{"compound": "MgLu2B6", "space_group": "P6/mmm", "method": "r2SCAN", "DOS within ~0.4 eV of E_F [states/eV per atom]": 0.224, "Voigt–Reuss–Hill shear modulus [GPa]": 169.0, "Young's modulus (Voigt–Reuss–Hill average) [GPa]": 382.1, "elastic modulus C11 [GPa]": 443.5, "elastic modulus C12 [GPa]": 52.71, "elastic modulus C13 [GPa]": 49.84}
{"compound": "V3CrMoAl", "space_group": "I4/mmm", "method": "r2SCAN-L", "DOS within ~0.4 eV of E_F [states/eV per atom]": 0.861}